compound	symmetry	system	lab value	method	remark	result
CoPt3Ge2Si2	Pm, No. 6	neutral Co antisite on the Si site (Co_Si) (6-fold site), pure-element reservoirs, 32-atom supercell	-	PBEsol	-	formation energy E_f 2.62 eV
LiCuS2(100) slab	Pnnm, No. 58	d_slab = 11.7 Å	-	PBEsol	-	average nearest-neighbour interatomic distance 2.290 Å; film thickness measured between the outermost atomic centers 10.99 Å; shortest interatomic distance 2.207 Å
antimony selenoiodide	Pnma, No. 62	neutral I vacancy (V_I), pure-element reservoirs, 24-atom supercell	-	PBE+D3(BJ)	-	formation energy E_f 2.27 eV
Nb2WMoS8	Pmm2, No. 25	-	-	GFN1-xTB (tight binding)	doubtful: the average over energy may be far from the value at the Fermi level itself, and can even change the other way	N(E) within ~0.4 eV of EF 0.474 states/eV per atom
SrCaTi2O6	Fm-3m, No. 225	-	-	PBEsol	-	volume per atom 11.6 Å³ per atom
Sn2GeSi(11-20) slab	R3m, No. 160	H-passivated thin film, t = 6.4 Å	-	r2SCAN	-	ionization potential (IP) 4.88 eV
BiSbTe3	Cm, No. 8	-	-	PBE+D3(BJ)	doubtful: the gap is so narrow that the bands may be crossed or inverted	calculated bandgap 0.08 eV
B11 TiAg	P4/nmm	(110) surface, 4.1 Å film	-	r2SCAN	-	N(E) within ~0.2 eV of EF 1.197 states/eV per atom
InGaBi2(001) slab	P-4m2, No. 115	d_slab = 19.2 Å	-	WC	doubtful	N(E) within ~0.2 eV of EF 0.272 states/eV per atom
CoNiSi4	-	(11-20) film, about 9 Å thick ({110} on the underlying cubic axes)	-	PBE	-	N(E) within ~0.2 eV of EF 0.391 states/eV per atom
Ca2Pd2In	C2/c, No. 15	-	-	LDA	-	N(E) within ~0.4 eV of EF 0.421 states/eV per atom
Si2CGe	P3m1, No. 156	As dopant on a C site (As_C) (site 2 of 2), substituted fraction x = 1/8	-	r2SCAN	-	unit-cell edge length a 3.563 Å; unit-cell parameter c 11.73 Å; mean dopant-site bond length (CN = 4) 2.418 Å; ΔV_atom/V_atom 5.550 %
Nb	Im-3m	(111) surface, 7.5 Å film	bulk Nb (Im-3m): band gap = 0 eV (a metal, no gap)	PBEsol	-	calculated bandgap 0.00 eV
HfNbN2(010) slab	C2/m, No. 12	d_slab = 7.7 Å	-	PW91	-	N(E) within ~0.2 eV of EF 0.609 states/eV per atom
MgO	Fm-3m	(110) surface, 4.5 Å film	-	PBE	-	average nearest-neighbour interatomic distance 2.077 Å; film thickness measured between the outermost atomic centers 2.922 Å; shortest interatomic distance 2.056 Å
InGaP2(11-20) slab	P3m1, No. 156	d_slab = 4.0 Å	-	PET-OMat-S (machine-learned potential)	-	surface energy γ 0.45 J m⁻²
Lu2Co5RuB4	Cmmm, No. 65	-	-	r2SCAN	-	volume per atom 10.9 Å³ per atom
Y4HfZrO10	Amm2, No. 38	-	-	SevenNet-0 (machine-learned potential)	-	enthalpy of formation -3.55 eV per atom
TaSnS2Se2	P2/m, No. 10	two-dimensional crystal, 1 monolayer	-	LDA	-	electron work function 5.59 eV
Au4As5P	Cm, No. 8	-	-	PBEsol	-	enthalpy of formation 0.05 eV per atom
Sc2AlN3(010) slab	C2/c, No. 15	d_slab = 4.6 Å	-	RPBE	doubtful: it includes the strain energy of another functional's geometry	surface energy γ 2.70 J m⁻²
Pt2Cu2Te3S	I4/mmm	-	-	PBE	-	N(E) within ~0.4 eV of EF 0.538 states/eV per atom
ZrCoNiSi2	I-4m2	(100) surface, 3.7 Å film	-	PBEsol	-	magnetization M 0.00 μB per atom
Na2TaNbO6(11-20) slab	R-3, No. 148	d_slab = 8.3 Å	-	PBE	-	ionization potential (IP) 6.40 eV
MgSn3O4	I4mm	-	-	MACE-MPA-0+D3(BJ) (machine-learned potential)	-	enthalpy of formation -1.71 eV per atom
Mo2SSe3	P3m1	W substituting for Mo (next to 6 Se), 1 in 8	-	PBE+D3(BJ)	-	calculated maximum gap around the Fermi energy 0.685 eV; calculated energy gap between occupied and unoccupied states 0.685 eV
niobium carbide	P-6m2, No. 187	-	-	PBE	-	N(E) within ~0.4 eV of EF 0.743 states/eV per atom
Li2CdZnP2	R3m	Pd substituting for Zn, under +2% of biaxial strain in the (0001) plane ({111} on the underlying cubic axes), 1 in 4	-	PBEsol	doubtful	substitution energy 0.49 eV
TaTiC2	P4/mmm, No. 123	neutral Ta antisite on the Ti site (Ta_Ti), pure-element reservoirs, 32-atom supercell	-	r²SCAN+rVV10	doubtful: it includes the strain energy of another functional's geometry	formation energy E_f 0.71 eV
CdSnF6	R-3, No. 148	neutral Sn vacancy (V_Sn), biaxially strained by +1.2% in the (0001) plane, cell of 32 atoms	-	PBEsol	-	largest atomic spin magnetic moment 0.865 μB
Ge4STe3	-	two-dimensional crystal	-	HSE06	-	ionization potential (IP) 4.22 eV
SiSn	P3m1, No. 156	-	-	LDA	-	N(E) within ~0.4 eV of EF 0.125 states/eV per atom